uncoated TiN(100) substrate, ordered monolayer of the carboxylic acid C7H6O2 (R-COOH → RCOO* + ½ H2, R = phenyl), 4.48 molecules per square nanometre, with 2 in the computational cell / optB88-vdW on rev-vdW-DF2 geometries (remark: not checked against measurements) / reaction energy per molecule (from the uncoated surface and the gas, negative if favourable): -2.90 eV
clean copper (100) surface, ordered monolayer of the phosphonic acid C11H25O3P (R-PO(OH)2 → RPO3H* + ½ H2, R = undecyl), 4.51 molecules per square nanometre, with 2 in the computational cell / BEEF-vdW on rev-vdW-DF2 geometries (remark: not checked against measurements) / reaction energy per molecule (from the uncoated surface and the gas, negative if favourable): -1.96 eV / work function of the uncoated surface: 4.73 eV
clean molybdenum (110) surface, ordered monolayer of the alkyne C10H18 (R-C≡CH → RCC* + ½ H2, R = octyl), 4.77 molecules per square nanometre, with 1 in the computational cell / BEEF-vdW on rev-vdW-DF2 geometries (remark: not checked against measurements) / reaction energy per molecule (from the uncoated surface and the gas, negative if favourable): -3.35 eV / work function of the uncoated surface: 4.79 eV
clean (101) facet of anatase-phase TiO$_2$, ordered monolayer of the amine C12H27N (R-NH2 → RNH2*, R = dodecyl), 2.58 molecules per square nanometre, with 1 in the computational cell / optB88-vdW on rev-vdW-DF2 geometries (remark: not checked against measurements) / reaction energy per molecule (from the uncoated surface and the gas, negative if favourable): -2.63 eV
clean (0001) facet of α-phase Al$_2$O$_3$, ordered monolayer of the phosphonic acid C11H25O4P (R-PO(OH)2 → RPO3H* + H*, R = 11-hydroxyundecyl, H* on a surface anion), 5.11 molecules per square nanometre, with 1 in the computational cell / BEEF-vdW on rev-vdW-DF2 geometries (remark: not checked against measurements; protons moved, so the layer isn't quite the equation's product; includes a rearrangement of the surface) / reaction energy per molecule (from the uncoated surface and the gas, negative if favourable): -3.41 eV
bare wurtzite ZnO(10-10), ordered monolayer of the phosphonic acid C8H19O3P (R-PO(OH)2 → RPO3H* + H*, R = octyl, H* on a surface anion), 3.98 molecules per square nanometre, with 2 in the computational cell / BEEF-vdW on rev-vdW-DF2 geometries (remark: not checked against measurements; a proton has passed between the heads, so the equation gives their average form) / reaction energy per molecule (from the uncoated surface and the gas, negative if favourable): -3.08 eV
clean tungsten (110) surface, ordered monolayer of the alcohol C18H38O (R-OH → RO* + ½ H2, R = octadecyl), 4.72 molecules per square nanometre, with 1 in the computational cell / optB88-vdW on rev-vdW-DF2 geometries (remark: not checked against measurements) / reaction energy per molecule (from the uncoated surface and the gas, negative if favourable): -3.60 eV
adsorbate-free monoclinic WO$_3$(001) surface, ordered monolayer of the amine C12H27N (R-NH2 → RNH2*, R = dodecyl), 3.69 molecules per square nanometre, with 2 in the computational cell / r²SCAN+rVV10 on rev-vdW-DF2 geometries (remark: not checked against measurements) / reaction energy per molecule (from the uncoated surface and the gas, negative if favourable): -2.55 eV
clean cobalt (0001) surface, ordered monolayer of the phosphonic acid C8H19O3P (R-PO(OH)2 → RPO3H* + ½ H2, R = octyl), 3.81 molecules per square nanometre, with 1 in the computational cell / rev-vdW-DF2 (remark: not checked against measurements) / reaction energy per molecule (from the uncoated surface and the gas, negative if favourable): -2.22 eV / reaction energy per area (from the uncoated surface and the gas, negative if favourable): -8.5 eV/nm² / work function of the uncoated surface: 5.22 eV
clean gold (111) surface, ordered monolayer of the thiol C2H6S (R-SH → RS* + ½ H2, R = ethyl), 4.58 molecules per square nanometre, with 1 in the computational cell / r²SCAN+rVV10 on rev-vdW-DF2 geometries (remark: not checked against measurements; without the metal adatoms that real thiolates bind; without the herringbone reconstruction) / reaction energy per molecule (from the uncoated surface and the gas, negative if favourable): -0.74 eV
(0001)-oriented alpha-quartz SiO$_2$ substrate with 9.7 geminal surface hydroxyls per nm², ordered monolayer of the silanetriol C12H12O3Si (O-H* + R-Si(OH)3 → O-Si(OH)2R* + H2O, R = biphenyl-4-yl), 3.25 molecules per square nanometre, with 2 in the computational cell / rev-vdW-DF2 (remark: not checked against measurements; the silanes aren't cross-linked) / reaction energy per molecule (from the uncoated surface and the gas, negative if favourable): -1.03 eV / reaction energy per area (from the uncoated surface and the gas, negative if favourable): -3.3 eV/nm²
adsorbate-free monoclinic ZrO$_2$(-111) surface, ordered monolayer of the phosphonic acid C11H25O3P (R-PO(OH)2 → RPO3H* + H*, R = undecyl, H* on a surface anion), 4.51 molecules per square nanometre, with 2 in the computational cell / rev-vdW-DF2 (remark: not checked against measurements; a proton has passed between the heads, so the equation gives their average form) / reaction energy per molecule (from the uncoated surface and the gas, negative if favourable): -3.31 eV / reaction energy per area (from the uncoated surface and the gas, negative if favourable): -14.9 eV/nm²
adsorbate-free monoclinic HfO$_2$(001) surface, ordered monolayer of the phosphonic acid C4H11O3P (R-PO(OH)2 → RPO3H* + H*, R = butyl, H* on a surface anion), 2.53 molecules per square nanometre, with 2 in the computational cell / optB88-vdW on rev-vdW-DF2 geometries (remark: not checked against measurements; protons moved, so the layer isn't quite the equation's product; includes a rearrangement of the surface) / reaction energy per molecule (from the uncoated surface and the gas, negative if favourable): -4.21 eV
bare rutile SnO2(110), ordered monolayer of the thiol C8H18S (R-SH → RS* + H*, R = octyl, H* on a surface anion), 3.11 molecules per square nanometre, with 2 in the computational cell / rev-vdW-DF2 (remark: not checked against measurements; sensitive to the slab's thickness) / reaction energy per molecule (from the uncoated surface and the gas, negative if favourable): -2.40 eV / reaction energy per area (from the uncoated surface and the gas, negative if favourable): -7.5 eV/nm²
bare Ir(111), ordered monolayer of the thiol C8H18S (R-SH → RS* + ½ H2, R = octyl), 3.93 molecules per nm², 1 per cell / BEEF-vdW on rev-vdW-DF2 geometries (remark: not checked against measurements; a thicker slab probably binds a little more strongly) / reaction energy per molecule (from the uncoated surface and the gas, negative if favourable): -1.87 eV
clean ruthenium (0001) surface, ordered monolayer of the phosphonic acid C6H7O3P (R-PO(OH)2 → RPO3* + H2, R = phenyl), 3.17 molecules per square nanometre, with 1 in the computational cell / optB88-vdW on rev-vdW-DF2 geometries (remark: not checked against measurements) / reaction energy per molecule (from the uncoated surface and the gas, negative if favourable): -2.29 eV